We ran LC-ωPBE-D3(BJ)/SMD//B3LYP-D4 on the aqueous cleavage of the Zn-O bond of Zn(OH)(H2O)2-OIn(OH)2(H2O) (a cluster model of an oxide of In, Ga, Zn or Sn, such as IGZO or ITO) by HF with H3O⁺ (3 further explicit waters, etchant at 1 mol/L, its parts already together, a path on which the metal first binds the new group) (remark: this method missed its lab check; the change with temperature is unreliable; the metal has fewer neighbors than in many solids, so may react far more easily than its film; the metal may hold too few waters; ωB97M-V's barriers on metals are below measured ones; forms with a further bridge, which can be much lower, were left out) and found that its log10 of the Eyring rate per bond in s⁻¹ (80 °C, 1 mol/L of preassociated etchant) is 6.5.

When gaseous SnMeI (name: iodo(methyl)tin) is calculated with ωB97X-D3(BJ), the Sn-C distance is 2.168 Å, the Sn-I distance is 2.685 Å and the C-Sn-I angle is 94 degrees.

We ran r2SCAN on an In atom (bonded to 6 O at 2.08 to 2.28 Å) in amorphous In2O3 (defect-free, quenched sample 2) (remark: such values missed their lab check, which had only other elements; a learned potential made the glass) and found that its quadrupole coupling C_Q of ¹¹⁵In is 193 MHz and its field-gradient asymmetry η is 0.42.

When solid Zr(C7H7)2Cl2 (C7H7 has SMILES C=Cc1cc[cH-]c1) (crystal of discrete molecules packed in C2/c, 2 f.u. in the primitive cell) is calculated with r²SCAN+rVV10//rev-vdW-DF2 (remark: the same calculation in rev-vdW-DF2 missed its lab check on differences between like compounds; melting and decomposition are ignored), the log10 of the vapor pressure in Pa (25 °C) is -6.2, the log10 of the vapor pressure in Pa (125 °C) is -0.4, the log10 of the vapor pressure in Pa (175 °C) is 1.5, the log10 of the vapor pressure in Pa (225 °C) is 3.0 and the sublimation temperature at a vapor pressure of 1 Torr is 467 K.